At the r2SCAN level, BaSbS2F in P4/nmm, No. 129 shows an electron eff. mass (ab plane) of 0.12 m₀ and a me* along c of 31 m₀.